According to PBE+D3(BJ), ordered In$_{0.5}$Ga$_{0.5}$S$_{0.5}$Se$_{0.5}$ (#160) has a bulk modulus B$_0$ of 30 GPa.